Calculated properties

At the r2SCAN+D3(BJ) level, ordered WS0.5Se1.5 (space group P3m1) (ε_[1-100] = +1.5%, uniaxial) shows a V/N of 20.0 Å³/atom. According to DFT-PBEsol, HfO2 (space group P42/nmc) (ε_[001] = +1%, uniaxial) has a lattice parameter a of 3.548 angstrom, a lattice parameter c of 5.182 angstrom, a density ρ of 10.71 g/cm³, a mean NN distance of 2.053 angstrom, a shortest O–X distance (X in the first shell) of 2.053 angstrom and a longest O–neighbour distance in the first coordination sphere of 2.053 angstrom. Measurements on unstrained HfO2 (phase not stated) find a density of 10.01 g/cm³.